Simulation summary

CsYUSe5 in Cmcm; r2SCAN+rVV10; net magnetic moment 0.00 μB per atom
Sn₂MnY₆ in P6̄2m; DFT (r2SCAN); net magnetic moment 0.00 μB per atom
ZnMn₄GeN₂ in P6̄m2; DFT (r2SCAN); net magnetic moment 0.00 μB per atom
FeNbSi in Cmcm; DFT (r2SCAN); net magnetic moment 0.00 μB per atom
TiVF6 in R-3; r2SCAN+U; net magnetic moment 0.38 μB per atom
Sn₅InCo₃ in C2/m; DFT (r2SCAN); net magnetic moment 0.23 μB per atom
AlMoVTi in F4̄3m; DFT (r2SCAN); net magnetic moment 0.04 μB per atom
Fe₂Yb₂O₇ in Fd3̄m; r2SCAN+U; net magnetic moment 0.55 μB per atom
MgMn2(PO4)2 in P-1; r2SCAN+U; net magnetic moment 0.00 μB per atom
CoGe in Pnma; DFT (r2SCAN); net magnetic moment 0.00 μB per atom
Sc5Mg4Rh in P4/mmm; DFT (r2SCAN); net magnetic moment 0.04 μB per atom
RuFeTaSc in P4mm; DFT (r2SCAN); net magnetic moment 0.00 μB per atom
Sr3NiGe2O8 in P-3m1; r2SCAN+U; net magnetic moment 0.00 μB per atom
Ga₄MnCdS₈ in P4̄; DFT (r2SCAN); net magnetic moment 0.00 μB per atom
Ni₈MnMg₃ in R3m; DFT (r2SCAN); net magnetic moment 0.62 μB per atom
SnFeMnTi in F4̄3m; DFT (r2SCAN); net magnetic moment 1.22 μB per atom